Computed values

formula & symmetry & system & observed & method & calculated bandgap energy [eV] \\
\hline
wurtzite magnesium oxide & P6$_{3}$mc & - & MgO (rock-salt, Fm-3m): band gap = 7.8 eV (approximate) & GW (G0W0@PBE) & 5.7 \\
ScInO$_{3}$ & R32 & (0001) biaxial strain, ε$_{∥}$ = +3%, ε$_{⊥}$ = 0 & - & HSE06 & 4.1 \\
BiNbSe$_{4}$ & Cmmm & - & - & PBE & 0.0 \\
ordered Ba$_{0.5}$Sr$_{0.5}$Sb$_{2}$O$_{6}$ & P2/m & - & - & HSE06@PBE & 4.4 \\